Calculated properties

| formula | system | functional | remark | result |
|---|---|---|---|---|
| α-cristobalite SiO2(101) with a single-silanol density of 4.9 nm⁻² | band of the O-H stretch of weakly hydrogen-bonded OH bonded to Si (2 modes per cell) at the reacting site after the step Ta-O-H* + HfCl4 → Ta-O-HfCl3* + HCl (earlier: TaCl5 binds at O-H and loses Cl as HCl, then H2O replaces the grafted group's Cl with OH, releasing HCl (four times)), 1.6 nm² cell | r²SCAN+rVV10 | the product may have lower forms | bond length averaged over the stretching bonds 0.967 angstrom; axial component of the bond's Cartesian interatomic force constant 47.4 eV/Å²; H···Cl/O hydrogen-bond distance 2.43 angstrom |
| adsorbate-free Rh (111) facet | C atom (in C8H24N4Ta; bonded to 3 H and N; one of 8 alike) of reacted Ta(NMe2)5 (split into C8H24N4Ta (on Rh) and C2H6N (on Rh)), coverage 1.01 per nm² | r²SCAN ΔSCF on r²SCAN+rVV10 geometries | not checked against measurements; other products may be lower; the hole is probably overscreened in this small cell; a charge-transfer final state, so the main line may lie higher | C 1s binding energy plus the adsorbate-free surface's work function, minus the 1s binding energy of C bonded to 3 H and N in gas-phase Ta(NMe2)5 0.58 eV |
| corundum (Al2O3) | Nb on the Al site (Nb_Al), net spin 0 μB at charge +2 and 1 μB at charge +1 | DD-r²SCAN | such values missed their lab check | lattice relaxation energy in charge state +2, starting from the relaxed structure of charge state +1 1.29 eV; S (q = +2, from the q = +1 geometry) 15; effective vibrational quantum ħΩ at charge +2 along the generalized coordinate Q between charge states +2 and +1 76 meV; lattice relaxation energy in charge state +1, starting from the relaxed structure of charge state +2 1.32 eV; S (q = +1, from the q = +2 geometry) 16; effective vibrational quantum ħΩ at charge +1 along the generalized coordinate Q between charge states +2 and +1 75 meV |
| amorphous Ga-Zn-O with Ga:Zn = 2:1 | Ga atom (neighbours O at 1.80, 1.85, 1.88 and 1.93 Å; nearest metal Ga at 2.76 Å; 2.39 Å from the defect) at an O vacancy (charge +2; the missing O was bonded to 2 Ga and 1 Zn; nearest metals Ga at 2.0 Å, Ga at 2.4 Å, Zn at 2.9 Å, Ga at 3.0 Å and Zn at 3.7 Å) | HSE06 on r²SCAN geometries | such values missed their lab check; a learned potential made the glass; includes a lasting rearrangement of the glass | ⁷¹Ga NMR quadrupolar coupling parameter C_Q -17.8 MHz; EFG asymmetry parameter η 0.84 |
| gaseous Cr(CO)3 | name: tricarbonylchromium | r²SCAN-D4//ωB97X-D3(BJ) | a ground state's spin is unsure | adiabatic electron affinity (AEA) 1.62 eV |
| non-crystalline In–Ga–Zn oxide with [In]:[Ga]:[Zn] = 2:1:3 | Zn atom (bonded to 5 O at 1.95 to 2.43 Å), defect-free, quenched sample 7 | DFT-r2SCAN | such values missed their lab check; a learned potential made the glass | C_Q(⁶⁷Zn) -29.5 MHz; EFG asymmetry parameter η 0.30 |
| first-order saddle point in the aqueous H3O⁺ acid hydrolysis of the Sc-N bond of the Sc(OH)F(H2O)-NHSc(OH)2(H2O) cluster modelling ScN | 3 further explicit waters, etchant at 1 mol/L, hydrolysis; at this point: Sc-N breaks and H transfer | B3LYP-D4/C-PCM | - | interatomic distance r(Sc-N) for the bond to the departing group 2.881 angstrom; modulus of the imaginary frequency ωi 142 cm^-1 |
| wurtzite ZnO with Hf on 4.17% of the cation sites and compensating vacancies on 4.17% of the cation sites | stress-free, one quasi-random Zn44Hf2O48 cell, uniform polarization reversal through the layered hexagonal structure | DFT (LDA) | not checked against measurements | polarization switching barrier 85.1 meV per formula unit; energy of the switched state relative to the initial state, with the dopant sites unchanged 15.4 meV per formula unit; spontaneous polarization Ps (half the switched charge along c) 79.9 μC cm⁻² |